Calculated properties

Task: estimate the r²SCAN+rVV10 result for a free-standing (101) film of 8 cation layers cut from polar orthorhombic (Pca21) Hf0.5Zr0.5O2 (polar axis c, Hf and Zr in alternate planes, with 1 × (O replaced by N on the positive face and H⁺ added on the negative face) per 37 Å² cell) (remark: not checked against measurements; sensitive to the arrangement of H; the k-mesh can miss a band edge).
Answer: electron affinity (polarization's positive face) 2.48 eV